Computed values

| formula | theory | remark | surface migration energy by the hopping mechanism, easiest direction [eV] |
|---|---|---|---|
| single Co atom adsorbed on the Ru(0001) surface at 1/4 ML C coverage | GGA-PBEsol | not checked against measurements; the added element's arrangement is assumed | 0.822 |
| single Ru atom adsorbed on the Cu(111) surface at 1/4 ML N coverage | GGA-PBEsol | not checked against measurements; the adatom is metastable, as it's lower once it enters or rearranges the surface; it may sink or react before it hops; the added element's arrangement is assumed | 2.285 |